Crystal; Symmetry; Case; Method; Remark; Result
TiIr7; Fm-3m; -; WC; -; density of states within about 0.4 eV of the Fermi energy 0.768 states/eV per atom
Co2Pt3Ni4; C2/m; -; DFT (LDA); -; "density of states within about 0.4 eV of the Fermi energy 1.306 states/eV per atom; DOS spin polarization near EF -47.83 %; largest local spin magnetic moment μ_spin 1.757 μB"
ordered Mg0.125Zn0.875S0.125Se0.875; Cm; neutral interstitial Cu atom (Cu_i), 32-atom cell, from the pure elements; DFT-PBEsol; -; formation energy 2.52 eV
ordered Mo0.5W0.5ReS2Te2; Cm; -; HSE06+D3(BJ); -; calculated energy gap 0.00 eV
Sr4Mg3; Cmmm; Cd substitutional on Mg (Cd_Mg), 1 in 12; r²SCAN-L; doubtful: it includes the strain energy of another functional's geometry; substitution energy E_sub -0.32 eV
SbAsTe3; Pnma; atomically thin sheet, 1 layer; r²SCAN+D3(BJ)-ATM; -; cleaving energy 0.32 J/m2
CrRuIrGa; F-43m; (110) face, 4.2 Å film; DFT (LDA); "not the ground state; doubtful"; density of states within about 0.2 eV of the Fermi energy 1.032 states/eV per atom
La2Pt5Zn5; Pmmm; Ag substitutional on Pt (Ag_Pt) (next to 6 Zn), 1 in 10; PET-OMat-S (machine-learned potential); -; substitution energy E_sub 1.09 eV
Zr3Fe2Rh; -; (110)-oriented slab, about 9 Å thick ({110} on the underlying cubic axes), with Ni for the outermost Fe; DFT-PBEsol; -; calculated energy gap 0.00 eV
Ba2CaPt7Al2; C2/m; Cd substitutional on Al (Cd_Al), 1 in 6; r²SCAN+SOC; -; density of states within about 0.4 eV of the Fermi energy 0.400 states/eV per atom
ordered FeSi0.5Ge3.5As1.5P2.5; P1; -; DFT-HSE06; -; calculated energy gap 1.64 eV
Mn4AlFeCo2C8; C2; -; DFT-r2SCAN; -; "density of states within about 0.4 eV of the Fermi energy 0.447 states/eV per atom; DOS spin polarization near EF -4.86 %"
half-Heusler TiPtGe; -; Gd substitutional on Ti (Gd_Ti), 1 in 8; DFT-r2SCAN; -; "calculated largest energy gap near the Fermi level 0.864 eV; calculated ε(lowest unoccupied) − ε(highest occupied) 0.000 eV"
CuAl7; Cm; Pb substituting for Al (next to 8 Al and 4 Cu), 1 in 42; r²SCAN+SOC; doubtful: it includes the strain energy of another functional's geometry; substitution energy E_sub 1.68 eV
CdAs2; P21/c; (001) face, 8.2 Å film; HSEsol; doubtful: the cells may differ in a second way, such as a distortion that only some of them made, so their differences needn't come from the stated change; calculated smallest valence-to-conduction band gap at the same k-point 0.987 eV
A15 Mo3Ge; -; Sr substitutional on Mo (Sr_Mo), 1 in 24; DFT-r2SCAN; -; substitution energy E_sub 4.34 eV